Crystal & Symmetry & Case & Functional & Mean density of states in a window of roughly ±0.4 eV centred on E$_F$ [states/eV per atom] \\
\hline
Y$_2$Sc$_2$Ge$_2$N & I4/mmm & $\mathrm{C_{i}}^{0}$ defect, 35-atom host supercell & PBEsol & 0.500 \\
Ta$_3$ZnC$_2$ & P6$_3$/mmc & $\mathrm{Ti_{Ta}}$ defect (6-fold site), 1 in every 24 substituted & LDA (VWN) & 0.396 \\